First-principles data

tetragonal Ba<sub>4</sub>SrO<sub>4</sub> in I4mm, no. 107 by DFT (r2SCAN) -> smallest principal plasma frequency ħω_p 1.26 eV, principal plasma energy ratio ħω_p,mid/ħω_p,max 1, flat-surface solar absorptance 75 %, visible light transmittance of a film 200 nm thick 7 %, quasi-static Q<sub>LSPR</sub> (−ε<sub>1</sub>/ε<sub>2</sub>) at 555 nm 0.00, optical reflectance for 555 nm light 12 %
trigonal LiScP<sub>2</sub>S<sub>6</sub> in P-31c, no. 163 by HSE06+D3 -> heat of formation -1.0 eV atom⁻¹
IrPt2 in P4/nmm by r2SCAN+rVV10 -> atomic volume 15 Å³/atom
cubic BaLaCu<sub>2</sub>O<sub>6</sub> in Fm-3m, no. 225 by DFT (r2SCAN) -> atomic volume 12 Å³/atom
orthorhombic PbSc<sub>2</sub>Te<sub>3</sub>Se in Pnma, no. 62, gap: G0W0, wavelength: 365, period: 100, width: 30, height: 150 by Meep, on r2SCAN with the gap of G0W0 from r2SCAN -> extinction ratio of the wire-grid polariser at a wavelength of 365 nm 48.8 dB, transmission of the wire grid at 365 nm 60 %
monoclinic Ge<sub>3</sub>As<sub>2</sub>P in C2/m, no. 12 by rev-vdW-DF2 -> heat of formation 0.0 eV atom⁻¹
cubic Pb<sub>6</sub>ZrTe<sub>8</sub> in Fm-3m, no. 225 by r2SCAN+rVV10 -> min. optical phonon freq. 18 cm-1, wavenumber of the highest vibrational mode at the Brillouin zone center with TO–LO splitting 157 cm-1
triclinic Na<sub>2</sub>Al<sub>4</sub>O<sub>7</sub> in P-1, no. 2 by DFT (r2SCAN) (remark: without LO-TO splitting) -> highest optical phonon frequency at Γ 992 cm-1
trigonal Te<sub>4</sub>S in P3<sub>2</sub>21, no. 154, (10-10)-oriented surface by r2SCAN+rVV10 -> E<sub>vac</sub> − E<sub>VBM</sub> 5.1 eV
orthorhombic ordered SnTe<sub>0.5</sub>Se<sub>0.5</sub> in Pmc2<sub>1</sub>, no. 26, temperature: 600, bands: hse06, carriers: electrons, doping: 19 by phonons at Γ and the response to a field (r2SCAN+rVV10) -> AMSET input static dielectric constant ε<sub>0</sub> 37.9, effective polar-mode energy E<sub>po</sub> 16 meV
cubic ZrOsSb in F-43m, no. 216, (110)-oriented surface by DFT (r2SCAN) -> work function 3.9 eV
Cs2CoTeO6 in P-3m1, temperature: 300 by Boltzmann equation in the hybrid HSE06 -> HSE06-BTE average phonon linewidth normalized by frequency at 300 K 3.41 %, wave-like tunneling fraction of κ<sub>L</sub> at 300 K from the Boltzmann transport equation with HSE06 10.22 %
orthorhombic nitrosyl fluoride in Pnma, no. 62, (100)-oriented surface by r2SCAN+rVV10 -> surface energy γ 0.1 J m-2
beta-cadmium tellurite in Pnma, no. 62 by DFT (r2SCAN) -> heat of formation -1.2 eV atom⁻¹ [expt.: CdTeO3 (phase not stated): formation enthalpy -645.6 kJ/mol (crystalline)]
trigonal MgAs<sub>2</sub>O<sub>6</sub> in P-31m, no. 162, temperature: 300 by DFT (r2SCAN) -> max. principal κ<sub>L</sub> (300 K, BTE, r2SCAN) 24.81 W/(m·K), average LTC at 300 K excluding isotope scattering, from r2SCAN Boltzmann transport calculations 19.83 W/(m·K), relative weight of four-phonon processes in the scattering of heat-conducting phonons at 300 K (r2SCAN Boltzmann transport) 4.0 %, mean free path above which phonons carry half of the heat at 300 K (Boltzmann transport, r²SCAN) 45.1 nm, r2SCAN-BTE κ<sub>l</sub> ∥ a at 300 K 24.81 W/(m·K), b-axis lattice thermal conductivity at 300 K from the Boltzmann transport equation with r2SCAN 24.81 W/(m·K)
tetragonal ordered Ge<sub>0.5</sub>Si<sub>0.5</sub>O<sub>2</sub> in I-4, no. 82 by DFT (r2SCAN) -> shear modulus of elasticity 25 GPa, E 58 GPa